formula, system, functional, remark, result
amorphous Ga-Zn oxide (Ga:Zn = 2:1), "O atom (neighbours Ga at 1.89 Å (which has 3 O), Ga at 1.89 Å (4 O), Zn at 1.95 Å (4 O); 3.06 Å from the defect) at an O vacancy (charge 0; the missing O was bonded to 3 Ga; nearest metals Ga at 1.3 Å, Ga at 1.8 Å, Ga at 2.9 Å, Zn at 3.4 Å and Ga at 3.5 Å)", LAK on r2SCAN geometries, such values missed their lab check; a learned potential made the glass; includes a lasting rearrangement of the glass, quadrupole coupling C_Q of ¹⁷O 3.81 MHz; field-gradient asymmetry η 0.24
amorphous In-Ga-Zn-O (In:Ga:Zn = 1:3:2), "O atom (bonded to 1 Ga and 3 Zn; 3.65 Å from the defect) at an O vacancy (charge 0; the missing O was bonded to 2 Ga and 1 Zn; nearest metals Ga at 1.5 Å, Ga at 1.6 Å, Zn at 1.9 Å, Ga at 3.5 Å and Zn at 3.5 Å)", HSE06 on r2SCAN geometries, such values missed their lab check; a learned potential made the glass, quadrupole coupling C_Q of ¹⁷O 4.13 MHz
amorphous oxide of In and Zn in the atomic ratio 1:5, "O atom (bonded to 4 Zn; 2.84 Å from the defect) at interstitial H (charge +1; as a hydroxyl; nearest metals Zn at 2.4 Å, Zn at 2.4 Å, Zn at 2.5 Å, Zn at 2.6 Å and Zn at 2.7 Å)", HSE06 on r2SCAN geometries, such values missed their lab check; a learned potential made the glass; includes a lasting rearrangement of the glass, quadrupole coupling C_Q of ¹⁷O 2.38 MHz
amorphous In-Ga-Zn-O (In:Ga:Zn = 1:1:2), "O atom (bonded to 2 In and 1 Zn; 3.43 Å from the defect) at an O vacancy (charge 0; the missing O was bonded to 2 In and 2 Zn; nearest metals Zn at 1.6 Å, In at 1.9 Å, In at 2.4 Å, Zn at 2.6 Å and Ga at 3.3 Å)", LAK on r2SCAN geometries, such values missed their lab check; a learned potential made the glass, quadrupole coupling C_Q of ¹⁷O 3.67 MHz
amorphous In-Zn oxide (In:Zn = 5:1), "O atom (bonded to 4 In at 2.08 to 2.33 Å), defect-free, quenched sample 4", r2SCAN with semicore states, such values missed their lab check; a learned potential made the glass, quadrupole coupling C_Q of ¹⁷O 1.93 MHz
amorphous oxide of In and Zn in the atomic ratio 1:1, "O atom (bonded to 2 In and 2 Zn; 3.05 Å from the defect) at interstitial H (charge +1; as a hydroxyl; nearest metals In at 2.6 Å, In at 2.7 Å, In at 2.7 Å, In at 2.8 Å and In at 2.9 Å)", HSE06 on r2SCAN geometries, such values missed their lab check; a learned potential made the glass, quadrupole coupling C_Q of ¹⁷O 1.50 MHz
amorphous oxide of In and Ga in the atomic ratio 1:5, "O atom (bonded to 3 Ga at 1.87 to 2.00 Å), pristine, quenched model 7", r2SCAN with semicore states, such values missed their lab check; a learned potential made the glass, quadrupole coupling C_Q of ¹⁷O 3.35 MHz
amorphous In-Ga-Zn-O (In:Ga:Zn = 2:1:2), "O atom (bonded to 1 In, 1 Ga and 2 Zn; 3.73 Å from the defect) at an O vacancy with one H 3.5 Å away (charge -1; as H on metal; the missing O was bonded to 1 In, 1 Ga and 1 Zn; the metals nearest to the vacant site are Zn at 1.7 Å, In at 1.9 Å, In at 2.4 Å, Zn at 3.3 Å and In at 3.4 Å)", HSE06 on r2SCAN geometries, "such values missed their lab check; a learned potential made the glass; it may ionize in a larger cell; metals trap two of the electrons, and in HSE06 such forms are almost never as stable as charge +1", quadrupole coupling C_Q of ¹⁷O 0.90 MHz
amorphous In-Ga-Zn oxide (In:Ga:Zn = 1:1:4), "O atom (of a hydroxyl; neighbours Zn at 1.97 Å (which has 5 O), Zn at 2.07 Å (5 O), Zn at 2.09 Å (5 O); H at 0.970 Å; 0.97 Å from the defect) at interstitial H (charge +1; as a hydroxyl; nearest metals Zn at 2.4 Å, Zn at 2.4 Å, Zn at 2.5 Å, Zn at 2.7 Å and In at 2.7 Å)", LAK on r2SCAN geometries, such values missed their lab check; a learned potential made the glass, quadrupole coupling C_Q of ¹⁷O -6.39 MHz; field-gradient asymmetry η 0.42
amorphous In-Ga-Zn-O (In:Ga:Zn = 2:1:1), "O atom (neighbours Zn at 1.93 Å (which has 4 O), In at 2.14 Å (5 O), In at 2.16 Å (6 O), In at 2.47 Å (5 O); 2.23 Å from the defect) at an O vacancy holding one H (charge -1; as H on metal; the missing O was bonded to 3 In and 1 Zn; nearest metals In at 1.8 Å, In at 2.1 Å, Zn at 2.2 Å, In at 2.3 Å and Ga at 3.2 Å)", HSE06 on r2SCAN geometries, "such values missed their lab check; a learned potential made the glass; it may ionize in a larger cell; metals trap two of the electrons, and in HSE06 such forms are almost never as stable as charge +1", quadrupole coupling C_Q of ¹⁷O -3.62 MHz; field-gradient asymmetry η 0.80
amorphous oxide of In and Ga in the atomic ratio 1:1, "O atom (bonded to 3 Ga; 2.78 Å from the defect) at an O vacancy (charge +2; the missing O was bonded to 3 Ga; nearest metals Ga at 2.2 Å, Ga at 2.2 Å, Ga at 2.8 Å, Ga at 2.9 Å and Ga at 3.5 Å)", LAK on r2SCAN geometries, such values missed their lab check; a learned potential made the glass, quadrupole coupling C_Q of ¹⁷O 4.98 MHz
amorphous In-Ga-Zn-O (In:Ga:Zn = 2:1:3), "O atom (bonded to 2 Ga and 1 Zn; 3.11 Å from the defect) at an O vacancy holding two H (charge +2; as one H on metal and a hydroxyl; the missing O was bonded to 2 In and 2 Zn; nearest metals In at 2.1 Å, In at 2.2 Å, Zn at 2.6 Å, Zn at 3.1 Å and Zn at 3.2 Å)", HSE06 on r2SCAN geometries, such values missed their lab check; a learned potential made the glass, quadrupole coupling C_Q of ¹⁷O 5.31 MHz